Task: estimate the r2SCAN result for orthorhombic Hf2Ir5Ga (Pbam).
Answer: zz component of the Hf electric-field-gradient tensor in its principal axis system -4.60 ×10²¹ V/m², EFG asymmetry parameter η at the Hf site 0.52, Hf NQCC (absolute value) 375 MHz and frequency of the uppermost Hf NQR line 78.0 MHz

Q: What does r2SCAN + SOC give for rhombohedral ordered Hf0.25Zr0.75Fe2 (R3m)?
A: The hafnium orbital moment m_orb for S ∥ a is -0.037 μB.

Task: estimate the r2SCAN result for recoil-free γ-ray resonance absorption by iridium-193 in trigonal Mg6IrPt2 (P-3m1).
Answer: Ir quadrupole splitting 0.52 mm/s, zz component of the Ir electric-field-gradient tensor in its principal axis system 3.38 ×10²¹ V/m² and EFG asymmetry parameter η at the Ir site 0.00

Task: estimate the HSE06 + SOC result for electrons as charge carriers in fibrous red phosphorus (P).
Answer: thermopower S with 1e+21 carriers/cm³ at 600 K -118 μV/K

Q: What does r2SCAN+rVV10 give for Fm-3m Rh(100) on Ia-3 In2O3(100)?
A: The interfacial dipole shift is -0.50 eV.

Task: estimate the r2SCAN shifted to the HSE06 gap result for 2H-NaTaS2.
Answer: coefficient of direct absorption for 589 nm light 14 per μm

Q: What does r2SCAN with HSE06 band edges give for the point defect Gd_Th in orthorhombic Th2O(PO4)2 (Cmce) (in the growth that favours it most)?
A: The midgap formation energy is 0.29 eV.

Q: What does r2SCAN + SOC give for hexagonal ScCoGa (P6_3/mmc)?
A: The magnetic anisotropy energy density is 0.29 MJ/m³ and the E_MCA is 0.085 meV per magnetic atom.

Task: estimate the r2SCAN+U shifted to the HSE06 gap result for Li5Ni3Co2O10 (P-1).
Answer: coefficient of direct absorption for 589 nm light 14 per μm

Task: estimate the r2SCAN+rVV10 result for amorphous As8Te28Se64 (at.%).
Answer: formation energy relative to the pure elements 0.061 eV per atom

Q: What does r2SCAN + SOC give for monoclinic FePd2Cu2 (C2/m)?
A: The m_L(Fe) with the spin axis along [0.98 0 1] is 0.058 μB, the m_L(Pd) with the spin axis along [0.98 0 1] is 0.022 μB, the m_L(Cu) with the spin axis along [0.98 0 1] is 0.003 μB, the Fe orbital moment for magnetization along the b axis is 0.056 μB and the Pd orbital moment for magnetization along the b axis is 0.020 μB.

Q: What does r2SCAN with HSE06 band edges give for the point defect Nb_Zr in monoclinic Ca2Zr3O8 (C2/m) (site 4h at 0 0.26 0.5)?
A: The spectral width of the emission at room temperature (h⁺ capture, initial q = 0) is 0.73 eV.

Task: estimate the r2SCAN result for berthierite (FeSb2S4) (Pnma).
Answer: mean force-constant self-term for Fe 71 N/m, mean force-constant self-term for Sb 127 N/m and mean force-constant self-term for S 102 N/m

Task: estimate the r2SCAN result for orthorhombic Ti5VNi4 (Pmma).
Answer: density of states at the Fermi energy 0.89 per eV per atom

Q: What does r2SCAN with HSE06 band edges give for interstitial H in AgZn2GaO4 (I-42m) (in equilibrium with the phases into which the crystal would decompose)?
A: The midgap formation energy is 0.51 eV.

Q: What does r2SCAN + SOC give for monoclinic FeBO3 (P2_1/c)?
A: The magnetic anisotropy energy density is 0.12 MJ/m³ and the E_MCA is 0.042 meV per magnetic atom.

Task: estimate the r2SCAN result for Sc4CoPt2 (R-3m).
Answer: mean spins by Hirshfeld partitioning (Co) 1.23 μB

Q: What does r2SCAN give for tetragonal Li2CN2 (I4/mmm) (at 600 K)?
A: The lattice thermal conductivity along the a axis within a single 100 nm grain is 8.5 W/(m K), the lattice thermal conductivity along the b axis within a single 100 nm grain is 8.5 W/(m K) and the lattice contribution to the thermal conductivity along c within one grain of size 100 nm is 6.4 W/(m K).

Task: estimate the r2SCAN+rVV10 with HSE06 band edges result for Fm-3m rubidium hexachloroplumbate (111) on a R-3m GST124 (0001) substrate (remark: this method missed its lab check).
Answer: band offset CBM(Rb2PbCl6) − CBM(GeSb2Te4) -0.21 eV

Task: estimate the r2SCAN shifted to the HSE06 gap result for monoclinic K5UO6 (C2/m).
Answer: calculated E_onset − E_g 0.14 eV

Task: estimate the GW (G0W0@r2SCAN) result for tetragonal Hf2Ni2InBi (I-42d).
Answer: calculated E_gap 0.5 eV

Q: What does r2SCAN with HSE06 band edges give for the point defect Cl_O in tetragonal TiSnO4 (I4_1md) (site 8b at 0 0.2 0.24) (remark: further charges may be stable)?
A: The E_CBM - E(0/+) is 0.18 eV.

Task: estimate the r2SCAN + SOC result for NiPt3 (Pnma).
Answer: m_orb(Ni) for M ∥ c 0.019 μB and nickel orbital moment m_orb for S ∥ a 0.023 μB

Q: What does r2SCAN + SOC give for holes in hexagonal AlSe (P6_3/mmc)?
A: The thermopower S with 1e+21 carriers/cm³ at room temperature is 32 μV/K.

Q: What does r2SCAN+rVV10 give for Ba2RhZn (P63/mmc)?
A: The ρλ along the worst axis is 169 ×10⁻¹⁶ Ω m².

Task: estimate the r2SCAN result for Ag2AlBS4 (I-4).
Answer: root mean square atomic displacement (Ag, ∥ c, 298 K) 0.159 angstrom, u_rms of Ag perpendicular to c at 298 K 0.147 angstrom, root mean square atomic displacement (Al, ∥ c, 298 K) 0.093 angstrom, u_rms of Al perpendicular to c at 298 K 0.093 angstrom, root mean square atomic displacement (B, ∥ c, 298 K) 0.094 angstrom and u_rms of B perpendicular to c at 298 K 0.092 angstrom

Q: What does r2SCAN give for hexagonal TmAuGe (P6_3mc)?
A: The zz component of the Au electric-field-gradient tensor in its principal axis system is 12.1 ×10²¹ V/m², the EFG asymmetry parameter η at the Au site is 0.00, the Au NQCC (absolute value) is 160 MHz and the frequency of the uppermost Au NQR line is 79.8 MHz.

Q: What does r2SCAN with HSE06 band edges give for the point defect W_Ta in triclinic ZnTaO3F (P-1) (in the growth that favours it most)?
A: The midgap formation energy is -0.40 eV.

Q: What does r2SCAN with HSE06 band edges give for the point defect Sm_Ba in monoclinic Ba2TiO4 (P2_1/c) (site 4e at 0.03 -0.0 0.3, in the growth that favours it most)?
A: The midgap formation energy is -0.61 eV.

Q: What does HSE06 + SOC give for trigonal Sn2Sb2Te5 (P-3m1)?
A: The undoped Seebeck coefficient at 600 K in the density-of-states scattering model is 10 μV/K and the undoped Seebeck coefficient at 900 K in the density-of-states scattering model is -7 μV/K.

Task: estimate the DD-RSH-CAM result for Zr on Pr's site in Rb3Pr3P4S16 (P-1) (site 2i at 0.27 0.98 0.53) (remark: 4f levels left out).
Answer: E_CBM - E(-/0) 0.37 eV

Q: What does r2SCAN give for monoclinic AlPO4 (P2_1) (remark: signs depend on the cell's orientation)?
A: The r22 is -0.04 pm/V and the r32 is -0.02 pm/V.